DFT results

According to MACE-MPA-0 (machine-learned potential), Pt4SiGe3 (Pm) ((010) in-plane biaxial strain of +0.5%) has a strain energy Es of 0.403 meV/atom and a mean biaxial stress (tension positive) of 0.779 GPa.

At the DFT (PBE) level, Na2LiClBr2 (P3m1) ((0001) in-plane biaxial strain of -2%) shows a strain energy Es of 2.802 meV/atom and a mean biaxial stress (tension positive) of -0.922 GPa.

According to GFN1-xTB (tight binding), Ge3Si7 (Imm2) (+0.8% biaxial strain in the (001) plane) (remark: doubtful: the gap is so narrow that the bands may be inverted) has an electron band mass of 0.25 mₑ.

At the HSE06@PBE level, MgCd2ZnS4 (Pm) ((001) in-plane biaxial strain of +2.4%) shows a calculated band gap Eg of 2.5 eV.

According to DFT (PBEsol), Sn2GeTe3 (P-3m1) ((0001) in-plane biaxial strain of +1%) has a lattice parameter along the a axis of 4.365 angstrom, a unit-cell parameter c of 10.74 angstrom, a mass density of 6.494 g cm⁻³, a ⟨dNN⟩ of 3.067 angstrom, a shortest bond length from Te to its first coordination sphere of 2.994 angstrom and a longest Te bond length in the first coordination shell of 3.144 angstrom.

At the DFT (LDA) level, Cu (Fd-3m) (remark: doubtful) shows an average DOS within approximately ±0.2 eV of the Fermi level of 0.311 states/eV per atom.

According to DFT (PBE), a sheet of FeI2 has a work function Φ of 4.9 eV.

According to revPBE, Mn2ZrTiO6 (R3) (+0.75% biaxial strain in the (0001) plane) has a largest single-site spin moment (m_max) of 4.223 Bohr magnetons.

At the DFT (PBEsol) level, In6AlAs7 (I-4m2) shows a V/N of 27 Å³ per atom.

According to DFT (PBE), In4Al2N3As3 (Cm) has a mass density of 5.383 g cm⁻³, a ⟨dNN⟩ of 2.169 angstrom, a lattice parameter along the a axis of 6.578 angstrom, a b of 11.37 angstrom, a unit-cell parameter c of 6.432 angstrom and a lattice angle β of the conventional cell of 90.13 deg.

At the DFT (PBEsol) level, Co2CuAl2 (R3m) shows a mass density of 6.295 g cm⁻³, a ⟨dNN⟩ of 2.468 angstrom, a lattice parameter along the a axis of 2.648 angstrom, a unit-cell parameter c of 30.66 angstrom and a mean bond length between the Co site and its 12 nearest neighbours of 2.548 angstrom.

According to DFT (LDA), La2TiMnO6 (Fm-3m) has a ΔHf of -3.3 eV/atom.

According to DFT (PBEsol), W3MoO12 (Amm2) has a lattice parameter along the a axis of 5.320 angstrom, a b of 10.64 angstrom, a unit-cell parameter c of 7.874 angstrom, a mass density of 6.255 g cm⁻³ and a ⟨dNN⟩ of 1.826 angstrom.

At the Stillinger-Weber (force field) level, Zn5S3Se2 (Cm) (uniaxially strained by +3% along [001]) shows a V/N of 21 Å³ per atom.

At the DFT (LDA) level, wurtzite carborundum shows a compression modulus of 229 GPa. In experiments on SiC (phase not stated), the bulk modulus is 234 GPa.

According to DFT (PBE), InCuSc2O4 (P-6m2) (cell parameters taken from InCuGa2O4) has a compression modulus of 195 GPa.

According to DFT (PBEsol), Sb2MnFeO6 (R3) (uniaxially strained by +2% along [0001]) has a lattice parameter along the a axis of 5.518 angstrom, a unit-cell parameter c of 13.92 angstrom, a mass density of 6.112 g cm⁻³, a ⟨dNN⟩ of 1.952 angstrom, a shortest bond length from Mn to its first coordination sphere of 1.905 angstrom and a longest Mn bond length in the first coordination shell of 2.025 angstrom.

According to WC, rock salt yttrium monosulphide has an average DOS within approximately ±0.2 eV of the Fermi level of 0.465 states/eV per atom and a mean magnitude of the group velocity on the Fermi surface of 8.595 10⁵ m/s.

According to DFT (PBEsol), RuW2NbO8 (Cmmm) has a V/N of 11 Å³ per atom.

According to DFT (LDA), InGa3Se3S (P3m1) (uniaxially strained by +0.5% along [0001]) has an electron band mass of 0.11 mₑ.

At the PET-OMat-S (machine-learned potential) level, ZnSiN2 (P3m1) (+2.4% biaxial strain in the (0001) plane) shows a V/N of 11 Å³ per atom.

According to vdW-DF-C09, In2O (Pn-3m) has a V/N of 22 Å³ per atom.

At the DFT (PBEsol) level, MnTe (Cmcm) (remark: doubtful) shows a lattice parameter along the a axis of 3.927 angstrom and a unit-cell parameter c of 5.890 angstrom.

At the DFT (r2SCAN) level, SrCo2As2O8 (P-1) shows a largest single-site spin moment (m_max) of 2.680 Bohr magnetons.